gas-phase dissociative electron attachment e⁻ + Ni(MeCp)(OH) → Ni(OH)⁻ + MeCp
functional: PBE0-D3(BJ)//ωB97X-D3(BJ)
remark: not checked against measurements; a ground state's spin is unsure
E_th (thermochemical, 0 K): 2.33 eV

theta-aluminum oxide, F–N complex (F_O–N_O), lowest formation energy configuration for each q
functional: HSE
remark: not checked against measurements
E_f(strained) − E_f(unstrained) for q = -2 at E_F = E_VBM, hydrostatic ΔV/V_0 = -1.5%: 184 meV
E_f(strained) − E_f(unstrained) for q = -2 at E_F = E_VBM, hydrostatic ΔV/V_0 = +1.5%: -182 meV
E_form(ε_biax = -2%) − E_form(ε_biax = 0), (001) plane, q = -2, E_F = E_V: 437 meV
formation energy relative to the unstrained crystal at -1% strain under [100] uniaxial stress, charge -2, Fermi energy at the valence band edge: 66 meV
formation energy relative to the unstrained crystal at +1% strain under [100] uniaxial stress, charge -2, Fermi energy at the valence band edge: -58 meV

H2O adsorbed on hydroxylated bixbyite Y2O3(111), with 3.1 bridging OH per nm², coverage 0.52 per nm², intact
functional: HSE06-D3//r²SCAN+rVV10
remark: not checked against measurements; at best metastable, as a reacted form is lower in r2SCAN+rVV10; a bond of the surface opens
E_ads (negative for stable adsorption): -1.08 eV

amorphous InGaZnO4 (a-InGaZnO4), O atom (bonded to 2 In and 1 Ga; to 3 In and 1 Ga without the defect; 1.97 Å from the defect) at interstitial H (charge -1; as a hydroxyl; nearest metals Zn at 2.4 Å, Ga at 2.4 Å, Zn at 2.5 Å, In at 2.7 Å and In at 2.8 Å)
functional: LAK on r²SCAN geometries
remark: such values missed their lab check; a learned potential made the glass; metals trap two of the electrons, and in HSE06 such forms are almost never as stable as charge +1; the sign means little, as η is near 1
C_Q(¹⁷O): -3.42 MHz